With PBE0-D3(BJ)//ωB97X-D3(BJ), we obtain for gaseous Y(SiH3)3 (name: tris(silyl)yttrium) (remark: not checked against measurements) a vertical ionization energy of 8.18 eV, a first adiabatic ionization energy (cation relaxes to a rearranged structure) of 6.29 eV, a vertical EA of 1.59 eV, an adiabatic electron affinity (AEA) of 1.79 eV and an anion vertical detachment energy of 1.87 eV.
Calculations on gaseous InH(NEt2) (name: (diethylamido)hydridoindium) with CCSD(T)//ωB97X-D3(BJ) (remark: not checked against measurements) yield a vertical ionization energy of 7.32 eV, an adiabatic ionization energy (AIE) of 6.02 eV, a vertical EA of 1.13 eV, an adiabatic electron affinity (AEA) of 1.71 eV and an anion vertical detachment energy of 2.00 eV.
With PBE0-D3(BJ)//ωB97X-D3(BJ), we obtain for gaseous ZrI4 (name: zirconium tetraiodide) a vertical ionization energy of 9.17 eV.
With ωB97M-V//ωB97X-D3(BJ), we obtain for gaseous GaCl(NH3) (name: amminechlorogallium) (remark: not checked against measurements) a vertical ionization energy of 8.80 eV and an adiabatic ionization energy (AIE) of 8.15 eV.